Simulation summary

## (100)-oriented Al3PAs2 surface [Cmc21], 11.9-Å-thick slab
DFT (LDA) results
remark: doubtful: it includes the strain energy of another functional's geometry
surface energy per unit area: 0.91 J m⁻²

## CaScSe2 [R-3m], (10-10) surface, 6.8 Å film
DFT (LDA) results
density of states within about 0.2 eV of the Fermi energy: 0.769 states/eV per atom

## RuRhCoAl3 [P3m1]
MACE-MPA-0 (machine-learned potential) results
incompressibility: 198 GPa

## (010)-oriented AgInTiS3 surface [Cmcm], 22.7-Å-thick slab
hybrid DFT (HSE06) results
computed band gap Eg: 0.32 eV